compound & symmetry & system & theory & result \\
\hline
GaCaSrPN$_{4}$ & #82 & silicon incorporated on the phosphorus sublattice (Si$_{\mathrm{P}}$) & r2SCAN, against HSE06's band edges & acceptor charge transition level referenced to the VBM 0.73 eV; trap depth of the deepest defect level, relative to the nearest band edge 0.73 eV \\
MoCoSr$_{2}$O$_{6}$ & #12 & - & r2SCAN+U & theoretical energy gap 1.89 eV \\
In$_{4}$Si$_{3}$P$_{3}$N$_{13}$ & #218 & - & DFT (r2SCAN) & net spin moment 0.00 μB per atom \\
TaTiZrBaN$_{4}$ & #160 & - & DFT (r2SCAN) & net spin moment 0.00 μB per atom \\
Na2LuBiTe4 & Imma & interstitial H & r2SCAN+rVV10 & H binding energy (one added atom) -1.58 eV; effective volume of one added hydrogen atom 3.0 Å3; difference in total cell magnetic moment (with minus without one interstitial H atom) 0.00 μ_B \\
rhombohedral graphite (carbon) & - & - & r2SCAN+D4 & net spin moment 0.00 μB per atom \\
ZnMg$_{4}$CaN$_{4}$ & #162 & - & DFT (r2SCAN) & compression modulus 111 GPa \\
Hf$_{9}$N$_{10}$ & #2 & - & DFT (r2SCAN) & heat of formation -1.91 eV per atom \\
Zr$_{8}$Ge$_{8}$Sb$_{2}$AsTe$_{5}$ & #1 & - & DFT (r2SCAN) & modulus of elasticity in shear 62 GPa; Young's modulus (Y) 153 GPa \\
CsNiPd14BS2 & P1 & - & DFT (r2SCAN) & theoretical energy gap 0.00 eV \\
In$_{2}$AuPdRh & #26 & - & r2SCAN+rVV10 & net spin moment 0.00 μB per atom \\
MgLi$_{6}$Te$_{4}$ & #166 & - & r2SCAN+rVV10 & compression modulus 32 GPa \\
Gd2MgHfO6 & P21/m & - & DFT (r2SCAN) & frequency of the lowest-lying optic mode at the zone centre 81 cm-1 \\
Ru$_{3}$Ba$_{12}$O$_{17}$ & #71 & - & DFT (r2SCAN) & modulus of elasticity in shear 45 GPa; Young's modulus (Y) 116 GPa \\
Ga$_{2}$Zn$_{5}$Cu$_{4}$Ni$_{2}$ & #166 & - & DFT (r2SCAN) & heat of formation -0.18 eV per atom \\
ThLa$_{3}$O$_{6}$I & #63 & - & DFT (r2SCAN) & atomic volume 21.1 A^3/atom \\